DFT results

Within DFT-HSE06, the (11-20) surface of LaInAl (space group P-6m2) (11.9 Å film) is found to have a theoretical E_g of 0.00 eV.

Within DSH, Cs4Tl2Rh2BrCl11 (space group Pm) (middle pair) (remark: doubtful: the step to a band edge, which was taken from another method's bands, may not hold here) is found to have a theoretical largest energy gap near the Fermi level of 5.064 eV and a theoretical HOMO-LUMO gap of 5.064 eV.

Within DFT-r2SCAN, neutral Ge_Pt in PtIrGe (space group F-43m) (vs. pure elements, 24 atoms/cell) (remark: doubtful) is found to have a ΔE_f of 1.93 eV.

Neutral Hf_i in Al3Hf12Mg (space group P4/mmm) (vs. pure elements, 32 atoms/cell) was studied in PET-MAD-S 1.6 (machine-learned potential), where its ΔE_f equals 4.83 eV.

The (100) surface of NaAcPb2S4 (space group I4/mmm) (14.8 Å film) was studied in DFT-HSE06, where its theoretical lowest direct bandgap equals 1.650 eV.

A sheet of Ni2Se3S (space group C2/m) (2 layers) was studied in r2SCAN+D3(BJ), where its work function φ equals 5.20 eV.

Neutral V_Pd in Pd2LuSi2 (space group I4/mmm) (25-atom host supercell) was studied in OFR2, where its DOS near E_F (about ±0.4 eV) equals 0.464 states/eV per atom.

Within DFT-HSE06, Mn_Ti (3-fold site) in TiWC2 (space group P31m) (1 of 9 replaced) (remark: doubtful: the cell isn't fully relaxed) is found to have a DOS near E_F (about ±0.4 eV) of 0.288 states/eV per atom.

a (010)-oriented Sb2Se3 surface (space group P21/m) (4.0 Å slab) was studied in DFT-HSE06, where its average nearest-neighbor distance equals 2.570 Å, its z_max − z_min of the slab's atomic positions equals 1.965 Å and its smallest interatomic separation equals 2.549 Å.

NaSbSe2 (space group C2/m) was studied in CAM-B3LYP, where its absorption edge at α = 10 μm⁻¹ equals 4.229 eV, its reflectance R at λ = 589 nm equals 23.23 %, its real part of the complex refractive index at 589 nm equals 2.861, its extinction coefficient at 589 nm equals 0.000, its real part of the complex refractive index at 193 nm equals 2.703 and its extinction coefficient at 193 nm equals 3.280.

Within PBEsol+SOC, IrFe7 (space group I4/mmm) is found to have a DOS near E_F (about ±0.2 eV) of 0.834 states/eV per atom, a largest atomic spin magnetic moment of 2.524 μ_B and a maximum on-site orbital magnetic moment (absolute value) of 0.103 μ_B.

a (010)-oriented IrB surface (space group Pnma) (7.7 Å slab) was studied in HSEsol (remark: doubtful: it includes the strain energy of another functional's geometry), where its γ_surf equals 2.63 J/m^2.